DFT results

formula  system  method  remark  d_min(Mg-N) at the Mg solute [angstrom]  d_min(Mg-Cu) at the Mg solute [angstrom]  d_min(Mg-Al) at the Mg solute [angstrom]  Bader charge of the Mg solute [e]  Voronoi volume VV of solute Mg [Å3]
Mg-for-Al substitution at the coincidence-site-lattice interface of θ-CuAl2(001) (Al-terminated) and TiN(001)  solute at its lowest-energy site, one per 0.72 nm², with TiN strained 0.3% and 0.3% to fit a 1:4 surface-cell match at 0° rotation  r2SCAN meta-GGA  an idealized interface, with no sites tried inside the TiN  2.12  2.51  2.79  1.57  16.5